Calculated properties

Al₀.₅₆₂₅Ga₀.₄₃₇₅As₀.₈₇₅Sb₀.₁₂₅/InGaP (62.5% In) grown on In₀.₁₈₇₅Al₀.₈₁₂₅As(001) / HSE06 + SOC / electron barrier from the first layer into the second: -0.432 eV / hole barrier from the first layer into the second: 0.348 eV / calculated first layer's gap: 1.743 eV / calculated second layer's gap: 1.659 eV